According to ωB97X-D3(BJ), gaseous Co(acac)2⁻ (triplet, anion of: bis(acetylacetonato)cobalt) (remark: a ground state's spin is unsure) has a vibrational zero-point energy of 6.084 eV.
At the ωB97X-D3(BJ) level, gaseous CrO⁻ (sextet, anion of: chromium monoxide) (remark: a ground state's spin is unsure) shows a vibrational zero-point energy of 0.052 eV and a harmonic wavenumber (ωe) of 845 cm⁻¹.
According to ωB97X-D3(BJ), gaseous HfEt(NMe2)3⁺ (doublet, rearranged, cation of: tris(dimethylamido)(ethyl)hafnium) has a vibrational zero-point energy of 8.403 eV.
At the ωB97X-D3(BJ) level, gaseous CF3CN⁺ (doublet, cation of: trifluoroacetonitrile) shows a vibrational zero-point energy of 0.572 eV, a min. harmonic vib. freq. of 121 cm⁻¹ and a maximum harmonic vibrational wavenumber of 2056 cm⁻¹.
At the ωB97X-D3(BJ) level, gaseous GeCl2(NCMe) (name: (acetonitrile)dichlorogermanium) shows a vibrational zero-point energy of 1.336 eV.
At the ωB97X-D3(BJ) level, gaseous MoOBr3⁺ (singlet, cation of: tribromooxomolybdenum) shows a vibrational zero-point energy of 0.188 eV, a min. harmonic vib. freq. of 88 cm⁻¹ and a maximum harmonic vibrational wavenumber of 1153 cm⁻¹.
According to ωB97X-D3(BJ), gaseous AlHI⁺ (singlet, cation of: hydridoiodoaluminium) has a vibrational zero-point energy of 0.207 eV.
According to ωB97X-D3(BJ), gaseous FeI(CO)2⁺ (quintet, cation of: dicarbonyliodoiron) has a vibrational zero-point energy of 0.424 eV, a min. harmonic vib. freq. of 41 cm⁻¹ and a maximum harmonic vibrational wavenumber of 2342 cm⁻¹.
According to ωB97X-D3(BJ), gaseous Pt(CO)4⁻ (doublet, in loosely held pieces, anion of: tetracarbonylplatinum) has a vibrational zero-point energy of 0.778 eV.
According to ωB97X-D3(BJ), gaseous SnCl2Br2⁺ (doublet, cation of: dibromodichlorotin) has a vibrational zero-point energy of 0.114 eV, a min. harmonic vib. freq. of 63 cm⁻¹ and a maximum harmonic vibrational wavenumber of 469 cm⁻¹.
According to ωB97X-D3(BJ), gaseous AlHCl (name: chlorohydridoaluminium) has a vibrational zero-point energy of 0.182 eV.
According to ωB97X-D3(BJ), gaseous GaMeI2⁺ (doublet, cation of: diiodo(methyl)gallium) has a vibrational zero-point energy of 1.026 eV and a maximum harmonic vibrational wavenumber of 3193 cm⁻¹.
According to ωB97X-D3(BJ), gaseous AlBr3(C2H4)⁺ (doublet, cation of: tribromo(ethylene)aluminium) has a vibrational zero-point energy of 1.563 eV.
According to ωB97X-D3(BJ), gaseous Si(SH)4⁺ (doublet, cation of: tetrakis(sulfanyl)silane) has a vibrational zero-point energy of 1.122 eV.
At the ωB97X-D3(BJ) level, gaseous Rh(OMe)2 (name: dimethoxorhodium) shows a vibrational zero-point energy of 2.210 eV.
At the ωB97X-D3(BJ) level, gaseous NbOCl3⁻ (doublet, anion of: trichlorooxoniobium) shows a vibrational zero-point energy of 0.163 eV, a min. harmonic vib. freq. of 55 cm⁻¹ and a maximum harmonic vibrational wavenumber of 1016 cm⁻¹.
At the ωB97X-D3(BJ) level, gaseous SnCl4(NH3)⁻ (doublet, anion of: amminetetrachlorotin) shows a vibrational zero-point energy of 1.168 eV.
According to ωB97X-D3(BJ), gaseous FeCl2(CO)4⁺ (doublet, cation of: tetracarbonyldichloroiron) has a vibrational zero-point energy of 1.001 eV.
According to ωB97X-D3(BJ), gaseous SO2Cl⁻ (singlet, anion of: chlorodioxosulfur) has a vibrational zero-point energy of 0.236 eV.
According to ωB97X-D3(BJ), gaseous InH3(OMe2)⁻ (doublet, in loosely held pieces, anion of: (dimethyl ether)trihydridoindium) has a vibrational zero-point energy of 2.620 eV.
According to ωB97X-D3(BJ), gaseous TaF4(NH2)⁺ (doublet, cation of: amidotetrafluorotantalum) has a vibrational zero-point energy of 0.908 eV, a min. harmonic vib. freq. of 70 cm⁻¹ and a maximum harmonic vibrational wavenumber of 3535 cm⁻¹.
According to ωB97X-D3(BJ), gaseous SiH(NH2)⁺ (doublet, cation of: amidohydridosilicon) has a vibrational zero-point energy of 0.907 eV, a min. harmonic vib. freq. of 538 cm⁻¹ and a maximum harmonic vibrational wavenumber of 3620 cm⁻¹.
At the ωB97X-D3(BJ) level, gaseous GaH2(NiPr2)⁺ (doublet, cation of: (diisopropylamido)dihydridogallium) shows a vibrational zero-point energy of 5.684 eV.
According to ωB97X-D3(BJ), gaseous C2F5COF⁻ (doublet, anion of: pentafluoropropionyl fluoride) has a vibrational zero-point energy of 0.977 eV.
According to ωB97X-D3(BJ), gaseous CF2CFCF2⁺ (singlet, cation of: pentafluoroallyl radical) has a vibrational zero-point energy of 0.883 eV, a min. harmonic vib. freq. of 115 cm⁻¹ and a maximum harmonic vibrational wavenumber of 1708 cm⁻¹.
According to ωB97X-D3(BJ), gaseous IrO3⁻ (triplet, anion of: iridium trioxide) has a vibrational zero-point energy of 0.223 eV.
At the ωB97X-D3(BJ) level, gaseous AlMe3(py) (name: trimethyl(pyridine)aluminium) shows a vibrational zero-point energy of 5.418 eV.
At the ωB97X-D3(BJ) level, gaseous Re(OH)4 (name: tetrahydroxorhenium) shows a vibrational zero-point energy of 1.494 eV.
According to ωB97X-D3(BJ), gaseous Cu(C2H4)⁻ (singlet, in loosely held pieces, anion of: (ethylene)copper) has a vibrational zero-point energy of 1.404 eV, a min. harmonic vib. freq. of 23 cm⁻¹ and a maximum harmonic vibrational wavenumber of 3234 cm⁻¹.
At the ωB97X-D3(BJ) level, gaseous Co(NH2)2⁺ (quintet, cation of: diamidocobalt) shows a vibrational zero-point energy of 1.361 eV, a min. harmonic vib. freq. of 152 cm⁻¹ and a maximum harmonic vibrational wavenumber of 3590 cm⁻¹.
According to ωB97X-D3(BJ), gaseous SiF(OEt)⁻ (doublet, anion of: ethoxofluorosilicon) (remark: the ion is at best metastable) has a vibrational zero-point energy of 1.967 eV.
According to ωB97X-D3(BJ), gaseous Ni(C2H4)(CO)⁻ (doublet, anion of: carbonyl(ethylene)nickel) has a vibrational zero-point energy of 1.589 eV.